Calculations on NiSe2 [No. 12] with MVS yield a DOS within ~0.2 eV of E_F of 0.568 states/eV per atom.
Calculations on Ga3AlPAs3 [No. 25] (under uniaxial strain of +3% in the [100] direction, other dimensions fixed) with GFN1-xTB (tight binding) yield an energy difference ΔE with respect to the unstrained lattice of 6.445 meV/atom and an applied uniaxial stress (σ > 0 for tension) of 2.945 GPa.
With LDA, we obtain for InSb3Al4N8 [No. 160] a DOS within ~0.4 eV of E_F of 0.253 states/eV per atom.
Calculations on In2HfSiO7 [Cm] with HSE06 yield a V/N of 14 Å3/atom.
With HSE06, we obtain for Ca5Pb4Al [No. 123] (P = 2 GPa) a V/N of 28 Å3/atom.
Calculations on Ru2CuAl6 [No. 15] ([010] axis strained uniaxially by -1%) with PBEsol yield a DOS within ~0.4 eV of E_F of 0.471 states/eV per atom, an energy difference ΔE with respect to the unstrained lattice of 0.456 meV/atom and an applied uniaxial stress (σ > 0 for tension) of -0.837 GPa.
With AM05, we obtain for Ti3Mo2C2N3 [No. 160] (P = 12 GPa) a DOS within ~0.2 eV of E_F of 0.420 states/eV per atom.
With r2SCAN, we obtain for Zr4Ir7Ge6 [No. 229] a V/N of 16 Å3/atom.
Calculations on C6H4S4 [No. 2] with r²SCAN+D3(BJ) yield a largest C–ligand distance in the first coordination shell of 1.352 Å.
Calculations on V2WO8 [P1] (Cm order with 50% unlike pairs) with PET-OMat-S (machine-learned potential) yield a total energy with respect to the Cm configuration with 20% unlike-atom pairs of 38.05 meV/atom.
Calculations on SrAuBi [No. 194] with PET-OMat-S (machine-learned potential) yield a single-crystal elastic constant C44 of 16.20 GPa, a ν_H of 0.292, a longitudinal wave speed c_L in a polycrystal of 2.803 km/s, a transverse elastic wave velocity in the polycrystal of 1.519 km/s and an elastic Debye temperature θ_D of 161.4 K.
With LDA, we obtain for gray As [R-3m] (remark: without LO-TO splitting) an ω_max(Γ) of 236 cm-1. As measured, As (R-3m) has a highest zone-centre phonon of 257 cm⁻¹ (A7, A1g mode, approximate, Raman spectroscopy).
With HSE06, we obtain for Cs2Cu2ZrTe4 [No. 1] (remark: doubtful: it includes the strain energy of another functional's geometry) a total energy with respect to the C222 configuration with 100% unlike-atom pairs of 111.9 meV/atom.
Calculations on Hf2ZrNbO8 [No. 12] with SevenNet-l3i5 (machine-learned potential) (remark: without LO-TO splitting) yield an ω_max(Γ) of 731 cm-1.
Calculations on CoNiGa2 [No. 6] with LDA yield a DOS within ~0.2 eV of E_F of 0.498 states/eV per atom and an average Fermi velocity of 4.172 10⁵ m/s.
With SevenNet-l3i5 (machine-learned potential), we obtain for PtCu15 [No. 187] a single-crystal elastic constant C44 of 39.89 GPa, a ν_H of 0.374, a longitudinal wave speed c_L in a polycrystal of 4.679 km/s, a transverse elastic wave velocity in the polycrystal of 2.096 km/s and an elastic Debye temperature θ_D of 306.6 K.
Calculations on Mn3NbZn8 [No. 156] with r2SCAN yield a DOS within ~0.4 eV of E_F of 0.442 states/eV per atom, a spin polarization near E_F of -16.69 % and a largest atomic spin magnetic moment of 4.038 Bohr magnetons.
Calculations on In6CN2 [No. 12] with r2SCAN yield a crystallographic density D_x of 7.769 g/cm³, a mean NN distance of 2.354 Å, a cell length a of 11.64 Å, a cell length b of 3.462 Å, a unit cell dimension c of 7.839 Å and a conventional unit-cell parameter β of 99.56 deg.
With BLYP, we obtain for MgZn3Se4 [No. 115] a direction-averaged hole mass m_h (harmonic mean) of 0.385 m_0, an arithmetic mean of the Voigt and Reuss shear moduli of 24.27 GPa, a Hill-averaged Young's modulus of 63.64 GPa, a single-crystal elastic constant C11 of 92.57 GPa and a single-crystal elastic constant C12 of 27.12 GPa.
Calculations on ScCo2TaO6 [No. 146] with PBEsol yield a formation energy per atom of -2.2 eV atom⁻¹.
With HSE06, we obtain for Ca3NbFe2S9 [No. 164] (cell parameters taken from Sr3NbFe2S9) a DOS within ~0.4 eV of E_F of 0.237 states/eV per atom, a spin polarization near E_F of -11.30 % and a largest atomic spin magnetic moment of 3.878 Bohr magnetons.
With HSE06+D3, we obtain for C20H14N2 [No. 2] a calculated minimum vertical band gap of 3.007 eV and a direction-averaged hole mass m_h (harmonic mean) of 3.044 m_0.
With SevenNet-0 (machine-learned potential), we obtain for Ti3Pt2Ni [P21/m] a V/N of 15 Å3/atom.
Calculations on NiAuAgSn2 [P3m1] with r2SCAN yield a V/N of 19 Å3/atom.